Computed values

DFT-r2SCAN predicts that LiZrSb in P4/nmm has a calculated density of 5.02 g/cm3, a formation energy ΔE_cp relative to the most competing phases of 214 meV/atom, a cohesive energy E_c of 3.84 eV atom⁻¹ and an electronic density of states at the Fermi level N(E_F) of 0.66 per eV per atom.

DFT-r2SCAN predicts that AgGe16O48Sn7 in No. 5 has a calculated density of 5.00 g/cm3, a formation energy ΔE_cp relative to the most competing phases of 106 meV/atom and a cohesive energy E_c of 4.77 eV atom⁻¹.